{"formula": "Al5Ag3", "sg": "P2/m", "case": "neutral Al monovacancy (next to 3 Ag and 9 Al), supercell of 32 atoms, under silver-rich conditions", "xc": "HSE", "remark": "doubtful: it includes the strain energy of another functional's geometry", "ΔE_f [eV]": 0.77}
{"formula": "Ni3PtGeSi3", "sg": "R3", "case": "neutral Pt monovacancy, 32-atom supercell, referenced to the pure elements", "xc": "GGA-PBEsol", "ΔE_f [eV]": 0.98}
{"formula": "Al5Co4Ti", "sg": "P4/mmm", "case": "neutral Co on the Ti site, 40-atom supercell, referenced to the pure elements", "xc": "SevenNet-l3i5 (machine-learned potential)", "ΔE_f [eV]": 0.36}
{"formula": "Bi3PS3", "sg": "P21/m", "case": "neutral P monovacancy, 28-atom supercell, referenced to the pure elements", "xc": "GGA-PBEsol", "ΔE_f [eV]": 1.11}